Calculated properties

| Crystal | Space group | System | Theory | Remark | Result | experimental value |
|---|---|---|---|---|---|---|
| Cl3 Mg1 Rb1 | P6₃/mmc | neutral vacancy on the magnesium sublattice (V_Mg), 40-atom host supercell | r²SCAN+D3(BJ)-ATM | doubtful: the moment doesn't fit the electron count, so bands are partly filled on this k-mesh | net spin moment of the cell 1.881 μB; largest spin moment on one atom 0.271 μB | - |
| MgC2 | P42/mnm | - | BLYP | - | theoretical widest gap near the Fermi level 2.810 eV; theoretical gap between filled and empty levels 2.810 eV | - |
| F7 Fr1 Y2 | Cmmm | - | HSE06 | - | lattice constant a 7.018 Å; lattice constant b 11.73 Å; lattice constant c 4.407 Å | - |
| Al1 Cs1 F4 H4 O2 | C2/c | neutral aluminum interstitial (Alᵢ), 24-atom host supercell | LDA | - | net spin moment of the cell 1 μB | - |
| Al5 Au1 La1 Pt1 | Imm2 | (010)-oriented surface, film thickness 10.9 Å | PET-OMat-S (machine-learned potential) | - | surface energy 1.1 J/m2 | - |
| Ag2 Al3 Ca2 | C2/m | palladium-on-silver substitution (Pd_Ag), 1-in-12 replacement | r²SCAN+SOC | - | density of states within about 0.4 eV of the Fermi level 0.448 states/eV per atom | - |
| Au3 Cs1 K2 Sb2 | R3̄m | neutral vacancy on the potassium sublattice (V_K), 32-atom supercell, elemental reference states | PBEsol | doubtful | defect formation energy 1.7 eV | - |
| F3 Li1 Ni1 | R3̄ | neutral nickel-on-lithium antisite (Ni_Li), 40-atom host supercell | r2SCAN | - | largest shift of a host atom 0.092 Å | - |
| double perovskite Ca₂OsInO₆ | - | neutral vacancy on the oxygen sublattice (V_O) (next to 1 Os), 40-atom host supercell | PBEsol | not the ground state | net spin moment of the cell 12 μB; largest spin moment on one atom 1.498 μB | - |
| ordered W₀.₇₅Mo₀.₂₅C | P6̄m2 | neutral vacancy on the molybdenum sublattice (V_Mo), 32-atom host supercell | optPBE-vdW | - | density of states within about 0.4 eV of the Fermi level 0.244 states/eV per atom | - |
| Ni3Au | I4/mmm | Li substituting for Ni (site 1 of 2), 16.7% Li | PBEsol+DMFT | - | largest lasting moment of a d shell in the paramagnet 0.388 μB; largest instantaneous moment of a d shell 1.017 μB | - |
| O2 Pb1 | Pnnm | (010)-oriented surface, film thickness 12.5 Å | LDA | - | surface energy 1.1 J/m2 | - |
| Mn2 O7 Ta2 | C2/m | - | PBEsol | not the ground state | volume 14 Å³/atom | - |
| Nb2Co2GaSb | I-42d | (110) surface, 4.1 Å film | r2SCAN | - | work function 4.2 eV | - |
| Ga4 Ir1 Ni3 Y2 | C222 | copper-on-nickel substitution (Cu_Ni) (4-fold site), 1-in-9 replacement | MACE-MPA-0 (machine-learned potential) | - | substitution energy 0.5 eV | - |
| Al1 As3 Ga1 In1 | P3m1 | - | PET-MAD-S 1.6 (machine-learned potential) | - | volume 25 Å³/atom | - |
| NaAgInGaTe4 | I-4 | - | HSE06 | - | energy of mixing from NaAgIn2Te4 and NaAgGa2Te4 in the I-42m structure -1.850 meV/atom | - |
| NiCu3 | P4/mmm | neutral O interstitial, 32-atom cell | PBEsol | - | density of states within about 0.4 eV of the Fermi level 0.731 states/eV per atom | - |
| Hf3 Si2 | P4/mbm | gold-on-hafnium substitution (Au_Hf) (4-fold site), 1-in-24 replacement | PBEsol | - | density of states within about 0.4 eV of the Fermi level 0.602 states/eV per atom | - |
| Lu1 O3 Y1 | R3̄ | (0001)-oriented surface, film thickness 9.9 Å | HISS | doubtful: it includes the strain energy of another functional's geometry | surface energy 1.6 J/m2 | - |
| NbW2Mo | Fm-3m | (110) surface, 4.5 Å film | r²SCAN+SOC | - | density of states within about 0.2 eV of the Fermi level 0.953 states/eV per atom | - |
| ordered Ir₃In₀.₅Al₀.₅ | P4/mmm | gold-on-iridium substitution (Au_Ir) (next to 4 In and 8 Ir), 1-in-24 replacement | LDA | - | density of states within about 0.4 eV of the Fermi level 0.978 states/eV per atom | - |
| ordered SbTeSe₀.₇₅S₀.₂₅ | P1 | - | PBEsol | - | transverse speed of sound in a polycrystal 1.369 km/s; elastic Debye temperature 148.0 K | - |
| Cs4 Ir1 O3 S1 | Cm | - | r2SCAN | - | bulk modulus 22 GPa | - |
| C2 In1 P1 Ta4 | P6̄m2 | niobium-on-tantalum substitution (Nb_Ta) (site 1 of 2), 1-in-16 replacement | OFR2 | - | density of states within about 0.4 eV of the Fermi level 0.375 states/eV per atom | - |
| Mo2 Ta3 W3 | P1̄ | - | optB88-vdW | - | density of states within about 0.4 eV of the Fermi level 0.527 states/eV per atom | - |
| B2 F8 Mg1 | C2/m | two-dimensional crystal, 2-layer stack | HSE06+D3 | - | electron affinity 2.0 eV | - |
| Au1 In1 Pt1 Sr1 | R3m | neutral platinum-on-indium antisite (Pt_In), 32-atom host supercell | r2SCAN | - | density of states within about 0.4 eV of the Fermi level 0.370 states/eV per atom | - |
| Al3 As1 B1 Ga2 Sb5 | Cm | - | PBEsol | - | energy of formation 0.0 eV/atom | - |
| Br3 Ge2 I3 Sr1 | Cm | - | rev-vdW-DF2 | - | energy of formation -1.2 eV/atom | - |
| monoclinic La₂SiO₅ | - | iron-on-silicon substitution (Fe_Si), 1-in-4 replacement | HSE06 | doubtful: two programs disagree under PBEsol | theoretical widest gap near the Fermi level 2.679 eV | La2SiO5 (P21/c): optical gap = 4.94 eV (undoped, indirect Tauc plot, diffuse reflectance) |
| Bi1 Mg1 O3 | R3̄ | (112̄0)-oriented surface, film thickness 11.1 Å | HSE06 | - | theoretical smallest direct gap 2.565 eV | - |